Calculated properties

compound	system	theory	remark	result
gallium zinc oxide (amorphous, 1 Ga per 2 Zn)	O atom (neighbours Ga at 1.91 Å (which has 4 O), Ga at 1.94 Å (5 O), Ga at 2.02 Å (4 O), Zn at 2.35 Å (4 O)), defect-free, quenched sample 7, rearranged to a lower-energy structure, broadened by 1 eV, energy axis aligned to the experimental ZnO peak	LAK with a full core hole on r²SCAN geometries	not checked against measurements; a learned potential made the glass	peak absorption cross section at the oxygen K edge (1st peak out of 2) 1.19 Mb; O K-edge absorption cross section at the 2nd of 2 peaks 0.97 Mb
amorphous In-Ga-Zn oxide (In:Ga:Zn = 1:1:4)	O atom (of a hydroxyl; neighbours Zn at 2.03 Å (which has 4 O), Zn at 2.12 Å (5 O), In at 2.14 Å (5 O); H at 0.995 Å; 1.0 Å from the defect) at interstitial H (charge +1; as a hydroxyl; nearest metals Zn at 2.4 Å, Zn at 2.4 Å, Zn at 2.4 Å, Zn at 2.6 Å and In at 2.7 Å), 1 eV broadening, energy scale calibrated to ZnO's measured peak	r²SCAN with a full core hole	not checked against measurements; a learned potential made the glass; includes a lasting rearrangement of the glass	peak absorption cross section at the oxygen K edge (1st peak out of 3) 1.06 Mb; O K-edge absorption cross section at the 2nd of 3 peaks 1.21 Mb; photoabsorption cross-section σ at the 3rd of 3 O K-edge peaks 0.42 Mb
amorphous In-Ga-Zn-O (In:Ga:Zn = 1:4:1)	O atom (neighbours In at 2.08 Å (which has 5 O), In at 2.12 Å (5 O), In at 2.12 Å (6 O); 2.32 Å from the defect) at an O vacancy (charge +2; the missing O was bonded to 3 In and 1 Ga; nearest metals In at 2.4 Å, In at 2.5 Å, In at 2.5 Å, Ga at 2.5 Å and Ga at 3.2 Å), smeared by 1 eV, energy axis anchored to the peak position measured for ZnO	r²SCAN with half a core hole	not checked against measurements; a learned potential made the glass; includes a lasting rearrangement of the glass	peak absorption cross section at the oxygen K edge (1st peak out of 2) 1.37 Mb; O K-edge absorption cross section at the 2nd of 2 peaks 0.93 Mb
amorphous In-Ga-Zn-O (In:Ga:Zn = 3:2:1)	O atom (of a hydroxyl; neighbours Ga at 1.93 Å (which has 4 O), In at 2.33 Å (6 O), In at 2.60 Å (6 O); H at 0.973 Å; 0.97 Å from the defect) at interstitial H (charge +1; as a hydroxyl; nearest metals Ga at 2.4 Å, Zn at 2.7 Å, In at 2.7 Å, Ga at 2.8 Å and In at 3.2 Å), smeared by 1 eV, energy axis anchored to the peak position measured for ZnO	r²SCAN with a full core hole	not checked against measurements; a learned potential made the glass	peak absorption cross section at the oxygen K edge (1st peak out of 4) 1.48 Mb; O K-edge absorption cross section at the 2nd of 4 peaks 1.21 Mb; photoabsorption cross-section σ at the 3rd of 4 O K-edge peaks 0.34 Mb; maximum cross-section of the 4th of 4 peaks in the O K-edge absorption spectrum 0.38 Mb
melt-quenched amorphous InGaZnO₄ (quench rate 3 K/ps)	O atom (neighbours Ga at 1.81 Å (which has 4 O), In at 2.15 Å (5 O), In at 2.17 Å (7 O)), quenched structure 6, no defects, broadening of 1 eV, energy axis shifted so the ZnO peak matches experiment	r²SCAN with half a core hole	not checked against measurements; a learned potential made the glass	peak absorption cross section at the oxygen K edge (1st peak out of 3) 1.02 Mb; O K-edge absorption cross section at the 2nd of 3 peaks 0.77 Mb; photoabsorption cross-section σ at the 3rd of 3 O K-edge peaks 0.44 Mb
indium zinc oxide (amorphous, 1 In per 5 Zn)	O atom (of a hydroxyl; neighbours Zn at 2.04 Å (which has 4 O), Zn at 2.05 Å (4 O), In at 2.14 Å (5 O); H at 0.979 Å; 0.98 Å from the defect) at interstitial H (charge +1; as a hydroxyl; nearest metals In at 2.5 Å, Zn at 2.5 Å, Zn at 2.6 Å, Zn at 2.8 Å and Zn at 2.8 Å), smeared by 1 eV, energy axis anchored to the peak position measured for ZnO	r²SCAN with half a core hole	not checked against measurements; a learned potential made the glass; includes a lasting rearrangement of the glass	O K-edge peak absorption cross section (single peak) 1.59 Mb
amorphous In-Zn oxide (In:Zn = 5:1)	O atom (neighbours In at 2.10 Å (which has 5 O), In at 2.16 Å (6 O), In at 2.23 Å (6 O), In at 2.38 Å (6 O)), defect-free, quenched sample 7, rearranged to a lower form, 1 eV broadening, energy scale calibrated to ZnO's measured peak	LAK with a full core hole on r²SCAN geometries	not checked against measurements; a learned potential made the glass	peak absorption cross section at the oxygen K edge (1st peak out of 3) 0.93 Mb; O K-edge absorption cross section at the 2nd of 3 peaks 0.85 Mb; photoabsorption cross-section σ at the 3rd of 3 O K-edge peaks 0.51 Mb
amorphous In-Ga-Zn oxide (In:Ga:Zn = 1:1:2)	O atom (neighbours Ga at 1.82 Å (which has 4 O), Zn at 1.93 Å (4 O), Ga at 1.93 Å (4 O); 2.91 Å from the defect) at an O vacancy (charge 0; the missing O was bonded to 2 In and 1 Ga; nearest metals Ga at 1.5 Å, In at 1.7 Å, In at 2.2 Å, Ga at 3.3 Å and Ga at 3.5 Å), 1 eV broadening, energy scale calibrated to ZnO's measured peak	r²SCAN with a full core hole	not checked against measurements; a learned potential made the glass	peak absorption cross section at the oxygen K edge (1st peak out of 2) 1.02 Mb; O K-edge absorption cross section at the 2nd of 2 peaks 0.63 Mb